Simulation summary

CaMnF6 (R-3, No. 148), Cu substituting for Ca (CuCa), 1/4 substitution / mBEEF (remark: doubtful: it includes the strain energy of another functional's geometry) / substitution energy: 8.16 eV
(001)-oriented Co2PtNi8 surface (C2/m, No. 12), 10.7 Å thick / HISS / work function: 3.89 eV
MgCdI4 (P2/m, No. 10), freestanding sheet, thickness 1 layer / DFT (r2SCAN) / ionization potential: 6.64 eV
MgScPtCu (F-43m, No. 216), neutral Pt antisite on the Mg site (PtMg), supercell of 32 atoms / TASK / density of states within about 0.4 eV of the Fermi level: 0.495 states/eV per atom
Mg3VO4 (Pm-3m, No. 221), neutral vacancy on the O sublattice (v_O) (next to 6 Mg), supercell of 32 atoms / DFT (r2SCAN) / net spin moment of the cell: 0.001 μB / largest spin moment on one atom: 2.554 μB
CsPb2Cl5 (Immm, No. 71) / HSEsol / computed smallest direct gap: 4.424 eV
WZnAl2 (I-4m2, No. 119) / hybrid DFT (HSE06) / density of states within about 0.2 eV of the Fermi level: 0.088 states/eV per atom
MoCrC2 (P-3m1, No. 164) / HISS / density of states within about 0.4 eV of the Fermi level: 0.331 states/eV per atom
GeGa4Se7 (Pc), Sb substituting for Se (site 2 of 7), 1 in 28 / r2SCAN+D3(BJ) (remark: doubtful: it includes the strain energy of another functional's geometry) / substitution energy: 2.08 eV
ZrIn2Al (I4/mmm, No. 139) / PET-OMat-S (machine-learned potential) / energy of formation: -0.27 eV per atom
HgCd2SSe2 (P1) / DD-RSH-CAM / computed band gap: 1.28 eV
MgCdSSe (Pmc21), Bi substituting for S, 1 in 8 / r2SCAN+D3(BJ) / computed widest gap near the Fermi level: 0.637 eV / computed gap between filled and empty levels: 0.600 eV
Pd10CdNi (C2/m, No. 12) / DFT (PBEsol) / energy of mixing from Pd5Ni and Pd5Cd in the C2/m structure: 7.936 meV/atom / Poisson's ratio (Hill average): 0.360 / longitudinal speed of sound in a polycrystal: 4.786 km/s / transverse speed of sound in a polycrystal: 2.236 km/s / elastic Debye temperature: 306.9 K
(010)-oriented magnesium telluride surface (Pmmn, No. 59), 14.0 Å thick / hybrid DFT (HSE06) / ionization potential: 6.26 eV
(10-11)-oriented Pt2Ag3 surface (R-3m, No. 166), 9.6 Å thick / DFT (r2SCAN) / mean distance to the nearest neighbour: 2.746 Å / distance between the film's outermost nuclei: 8.386 Å / shortest distance between two atoms: 2.641 Å
(010)-oriented AgMnO2 surface (C2/m, No. 12), 8.6 Å thick / hybrid DFT (HSE06) (remark: not the ground state) / surface energy: 1.04 J/m²
Au3Ag8 (C2/m), (100) surface, 8.7 Å film / r2SCAN+SOC (remark: doubtful) / density of states within about 0.2 eV of the Fermi level: 0.283 states/eV per atom
RhZn2Ga (P6_3/mmc, No. 194) / r2SCAN+SOC / density of states within about 0.2 eV of the Fermi level: 0.438 states/eV per atom
La4PSbAs2 (Cmmm, No. 65) / DFT (r2SCAN) / density of states within about 0.4 eV of the Fermi level: 0.117 states/eV per atom / energy of mixing from La4PAs3 and La4PSb3 in the Cmmm structure: 7.635 meV/atom
Sr2Zn3Al (P-6m2) / DFT (r2SCAN) / computed band gap: 0.00 eV
La5Ge2Sb (Fmmm, No. 69) / DFT (LDA) / density of states within about 0.4 eV of the Fermi level: 1.143 states/eV per atom
AlB2-type hafnium diboride, neutral interstitial O atom (O_i), supercell of 24 atoms / DFT (LDA) / density of states within about 0.4 eV of the Fermi level: 0.152 states/eV per atom
In2AlPAs2 (P1, No. 1) / DFT (r2SCAN) / lattice constant a: 4.166 Å / lattice constant b: 7.212 Å / lattice constant c: 11.01 Å
SnHfNb2S8 (P2/m) / HSE06+D3(BJ) / density of states within about 0.4 eV of the Fermi level: 0.333 states/eV per atom
Ca4Zn3In (Fmmm) / N12 / density of states within about 0.4 eV of the Fermi level: 0.624 states/eV per atom
Sr2PdAuZn2 (Pmc2_1, No. 26) / hybrid DFT (HSE06) / volume: 23.6 Å³ per atom
(100)-oriented WVO4 surface (Pmn2_1, No. 31), 7.0 Å thick / DFT (PBEsol) (remark: doubtful) / density of states within about 0.2 eV of the Fermi level: 0.451 states/eV per atom / spin polarisation near the Fermi level: 19.57 % / largest spin moment on one atom: 1.074 μB
TiCoAl2 (R-3m, No. 166) / EAM (force field) (remark: without LO-TO splitting) / top optical phonon: 302 cm⁻¹
(001)-oriented NbGa surface (I4_1/amd, No. 141), 14.8 Å thick / r2SCAN+D3(BJ)-ATM / density of states within about 0.2 eV of the Fermi level: 0.615 states/eV per atom
BaLaS2F (P4/nmm, No. 129) / DFT (PBEsol) / elastic constant C13: 37.15 GPa / elastic constant C33: 74.19 GPa / elastic constant C44: 0.80 GPa / Poisson's ratio (Hill average): 0.413
PtSe (P42/m) / GFN1-xTB (tight binding) / computed band gap: 0.00 eV
LiSc2RuO6 (P2_1/c, No. 14), neutral Li antisite on the Ru site (LiRu), supercell size: 40 atoms, reference: pure elements / SevenNet-0 (machine-learned potential) (remark: not the ground state) / defect formation energy: 2.10 eV